Computed values

elementary step SiF2CH3* → CH3* + SiF2* on Si-terminated RhSi(011) in the MnP structure (b < a < c setting) by rev-vdW-DF2 → stretched C-Si bond length in the TS geometry (bond breaking) 2.18 Å, imaginary frequency of the transition state (magnitude, rigid slab) 94 cm-1, net atomic Bader charges summed over the adsorbate in the transition state -0.07 e, zero-point vibrational energy correction to the forward reaction barrier -0.02 eV
SiBrCH3(ads) → CH3(ads) + SiBr(ads) on C49-TiSi2(021) (Si termination, a < c < b) by rev-vdW-DF2 → stretched C-Si bond length in the TS geometry (bond breaking) 2.13 Å, imaginary frequency of the transition state (magnitude, rigid slab) 233 cm-1, net atomic Bader charges summed over the adsorbate in the transition state -0.38 e, zero-point vibrational energy correction to the forward reaction barrier -0.06 eV